| Compound | System | Method | Remark | Result |
|---|---|---|---|---|
| gas-phase ligand exchange Pt(CH3)3Cp + Al(CH3)3 → Pt(CH3)4 + Al(CH3)2Cp | - | PW6B95-D3(BJ)//ωB97X-D3(BJ) | not checked against measurements | reaction enthalpy at 298 K 118.9 kJ/mol |
| formation of Co(NH₂)₂Cl₂ from CoCl₂ and N₂H₄ by gas-phase oxidative addition | - | PW6B95-D3(BJ)//ωB97X-D3(BJ) | the same calculation in ωB97M-V missed its lab check on transition metals' reaction enthalpies; a ground state's spin is unsure | reaction enthalpy at 298 K 36.8 kJ/mol |
| the gas-phase ligand exchange NbF5 + In(CH3)3 → Nb(CH3)F4 + In(CH3)2F | - | PBE0-D3(BJ)//ωB97X-D3(BJ) | not checked against measurements | reaction enthalpy at 298 K 37.9 kJ/mol |
| the gas-phase ligand exchange Ga(CH3)3 + GeH4 → GaH(CH3)2 + GeH3CH3 | - | PBE0-D3(BJ)//ωB97X-D3(BJ) | not checked against measurements | reaction enthalpy at 298 K 4.4 kJ/mol |
| the gas-phase abstraction Ti(CH3CH(CH3)O)4 + CH3 → Ti(CH3CH(CH3)O)3(CH3C(CH3)O) + CH4 | - | r2SCAN-D4//ωB97X-D3(BJ) | the same calculation in ωB97M-V missed its lab check on transition metals' reaction enthalpies | reaction enthalpy at 298 K -69.4 kJ/mol |
| gas-phase protolysis Rh(EtCp)(chd) + HCOOH → Rh(HCOO)(chd) + EtCpH | EtCpH: 1-ethylcyclopentadiene, chd: 1,3-cyclohexadiene | PW6B95-D3(BJ)//ωB97X-D3(BJ) | the same calculation in ωB97M-V missed its lab check on transition metals' reaction enthalpies | reaction enthalpy at 298 K 98.0 kJ/mol |
| bimolecular gas-phase exchange NbI₅ + Al(C₂H₅)₃ → Nb(C₂H₅)I₄ + Al(C₂H₅)₂I | - | ωB97M-V//ωB97X-D3(BJ) | not checked against measurements | reaction enthalpy at 298 K -65.3 kJ/mol; Gibbs energy of reaction at 100 °C and 1 bar -68.2 kJ/mol; Gibbs energy of reaction at 200 °C and 1 bar -69.5 kJ/mol; Gibbs energy of reaction at 300 °C and 1 bar -70.9 kJ/mol; Gibbs energy of reaction at 400 °C and 1 bar -72.4 kJ/mol |
| gas-phase ligand exchange Pt(acac)2 + Al(CH3)2Cl → Pt(acac)Cl + Al(acac)(CH3)2 | acac: acetylacetonate | PBE0-D3(BJ)//ωB97X-D3(BJ) | not checked against measurements | reaction enthalpy at 298 K 22.1 kJ/mol |